Calculated properties

At the PET-OMat-S (machine-learned potential) level, Nb3V5Ni (Imm2) (remark: without LO-TO splitting) shows a highest zone-center phonon of 256 cm-1.

According to MACE-MPA-0 (machine-learned potential), Sc2CoGa2 (Amm2) (remark: without LO-TO splitting) has a highest zone-center phonon of 257 cm-1.

According to rVV10, C16H10ZnN4O2 (P-1) (at 1 GPa) (remark: without LO-TO splitting) has a highest zone-center phonon of 3135 cm-1.

At the PET-OMat-S (machine-learned potential) level, CaAg2 (P6/mmm) (remark: without LO-TO splitting) shows a highest zone-center phonon of 146 cm-1.

At the PET-OMAD-S (machine-learned potential) level, Hf3Ga3Al2 (Pmmm) (remark: without LO-TO splitting) shows a highest zone-center phonon of 299 cm-1.

According to LDA, TePCl (P3m1) (remark: without LO-TO splitting) has a highest zone-center phonon of 357 cm-1.

According to PET-OMat-S (machine-learned potential), Co4CuSn5 (P4/mmm) (remark: without LO-TO splitting) has a highest zone-center phonon of 182 cm-1.

At the PBEsol level, CsPbGeO3F (P-6m2) (remark: without LO-TO splitting) shows a highest zone-center phonon of 846 cm-1.

At the PET-OMAD-S (machine-learned potential) level, MgHfCu4 (F-43m) (remark: without LO-TO splitting) shows a highest zone-center phonon of 313 cm-1.

At the PBEsol level, V2Cr4C3N3 (P3m1) (remark: without LO-TO splitting) shows a highest zone-center phonon of 779 cm-1.

According to SevenNet-0 (machine-learned potential), Zr3TaAu8 (Immm) (remark: without LO-TO splitting) has a highest zone-center phonon of 185 cm-1.

According to EAM (force field), Pt5Ni3 (Cmmm) (remark: without LO-TO splitting) has a highest zone-center phonon of 227 cm-1.

According to PET-OMat-S (machine-learned potential), ordered InAs0.25Sb0.75 (I222) (remark: without LO-TO splitting) has a highest zone-center phonon of 141 cm-1.

According to rVV10, MgCdCl2 (C2/m) (remark: without LO-TO splitting) has a highest zone-center phonon of 356 cm-1.

According to PET-OMAD-S (machine-learned potential), V6PdSn (P3) (remark: without LO-TO splitting) has a highest zone-center phonon of 273 cm-1.

At the LDA level, ZrGaAl2 (P4/mmm) (remark: without LO-TO splitting) shows a highest zone-center phonon of 324 cm-1.